Task: estimate the PBEsol on HSE06 geometries result for a silicon vacancy (V<sub>Si</sub>) in β-Si<sub>3</sub>N<sub>4</sub> (P6<sub>3</sub>/m) (charge 0, spin 1, about Cs symmetry, nucleus: N with 3 Si at 1.73 to 1.74 Å, 2.73 Å from the atom with the most spin, mean of 2 alike).
Answer: a<sub>iso</sub>(¹⁴N) 1.52 MHz, dipolar hyperfine coupling T of ¹⁴N (A∥ = A<sub>iso</sub> + 2T) 1.61 MHz, quadrupolar coupling constant C<sub>Q</sub> for nitrogen-14 -1.72 MHz and Voronoi spin population of the atom 0.061 electrons

Task: estimate the PBEsol on HSE06 geometries result for an iron–hydrogen defect pair (Fe<sub>Ga</sub>–H<sub>i</sub>) in GaN (charge 0, spin 2, about Cs symmetry, nucleus: N with 3 Ga at 1.92 to 1.94 Å and 1 Fe at 1.94 Å, 1.94 Å from the atom with the most spin).
Answer: a<sub>iso</sub>(¹⁴N) 1.97 MHz, dipolar hyperfine coupling T of ¹⁴N (A∥ = A<sub>iso</sub> + 2T) 0.63 MHz, quadrupolar coupling constant C<sub>Q</sub> for nitrogen-14 -1.13 MHz and Voronoi spin population of the atom 0.150 electrons